First-principles data

With r²SCAN, we obtain for hydrogen interstitial close to the amorphous SiO2/amorphous InGaZnO4 interface (5.3 Å into the amorphous InGaZnO4 from interface 1, bonded to 1 O at charge +1, bonded to 1 Ga at charge -1) (remark: one site in one model; one charge is only metastable; the glass itself may hold the carrier; the same calculation in HSE06 missed its lab check) a (+1/-1) charge transition level above the a-InGaZnO4 VBM of 2.51 eV.